Calculated properties

LiTaPtZn (space group F-43m) | PBEsol | bulk modulus B_0 176 GPa
Sc5Nb2O12 (space group C2/m, #12) | HSE06 | mean atomic volume 11.5 Å³ per atom
ZrPd6Sb (space group P4/mmm, #123) | HSE06 | DOS within ~0.2 eV of E_F 0.377 states/eV per atom
SrNiCuGa (space group R3m) | SCAN | ΔH_f -0.35 eV/atom
Ti2RhNi (space group P4/mmm, #123) | LDA | calculated energy band gap 0.00 eV
SrZnO2 (space group R-3m, #166) | PBEsol (remark: without LO-TO splitting) | highest Γ-point phonon frequency 759 cm^-1
LaScNi2Al2 (space group P-3m1) | MACE-MPA-0 (machine-learned potential) | mean atomic volume 19.2 Å³ per atom
SnPbGe2Te6 (space group P312) | vdW-DF3-opt2 | mean atomic volume 32.2 Å³ per atom
NaNCO (space group R-3, #148) | r2SCAN | ρ 1.517 g/cm3 | mean nearest-neighbour distance 1.493 Å | a 16.16 Å | unit-cell parameter c 5.665 Å | Na-site bond length averaged over the 2 nearest neighbours 2.384 Å
In7As2Sb5 (space group R3m, #160) | AM05 (remark: doubtful: it includes the strain energy of another functional's geometry) | ΔH_f -0.11 eV/atom
Rh2InSn (space group P4/mmm, #123) | PBEsol | bulk modulus B_0 171 GPa
BaSrCdAs2 (space group Cmc21, #36), -1% equibiaxial strain in (001) | HSE06 | calculated energy band gap 1.21 eV